r2SCAN predicts that h-BN-like Al0.75Sc0.25N with 16.7% La substitution on the cation sublattice, layers constrained to be planar (zero external stress, random alloy modelled by one Al28Sc12La8N48 SQS) (remark: not checked against measurements) has an E − E_wz of 188.7 meV per formula unit.